DFT results

Q: What does rev-vdW-DF2 give for the dissociation step *CHCCCHCCO → *CHCCCHC + *CO on the (100) facet of Ir?
A: The stretched C–C distance of the dissociating bond in the transition state is 2.00 angstrom, the abs(ν_imag) at the TS, rigid slab is 518 cm⁻¹, the net atomic Bader charges summed over the adsorbate in the transition state is -0.87 e and the change in forward activation energy on including zero-point energy is -0.06 eV.

Task: estimate the rev-vdW-DF2 result for the dissociation step *CHCHCCHCHCO → *CHCHCCHCH + *CO on the (100) facet of Rh.
Answer: stretched C–C distance of the dissociating bond in the transition state 1.72 angstrom, abs(ν_imag) at the TS, rigid slab 341 cm⁻¹, net atomic Bader charges summed over the adsorbate in the transition state -0.64 e and change in forward activation energy on including zero-point energy -0.04 eV